Formula	Case	Method	Remark	Energy relative to the bulk monoclinic (P21/c) phase and free H2O at 0 K [meV per cation]
a free-standing (-111) film of 5 cation layers cut from monoclinic (P21/c) HfO2	with 4 H2O taken up on each face per 44 Å² cell	LDA on r2SCAN+rVV10 geometries	not checked against measurements	-229.0
a free-standing (111) film of 5 cation layers cut from monoclinic (P21/c) ZrO2	with 6 H2O taken up on each face per 49 Å² cell	r2SCAN on r2SCAN+rVV10 geometries	not checked against measurements	-195.2
t-Hf0.5Zr0.5O2 (101) slab in vacuum (P42/nmc, 3 cation layers)	Miller indices referred to a 3.6 × 3.6 × 5.2 Å cell, alternating Hf and Zr planes, 4 H2O adsorbed per 45 Å² cell on each surface	HSE06 on r2SCAN+rVV10 geometries	not checked against measurements; it may have no barrier to the lower form; only metastable	33.6